First-principles data

When Sc2Ag2HfZrS8 (C2/m) is calculated with HSE06, the calculated electronic band gap is 1.5 eV. We ran HISS on the (10-11) Mo6Cr7 surface (#166) (t_film = 8.2 Å) and found that its calculated electronic band gap is 0.0 eV.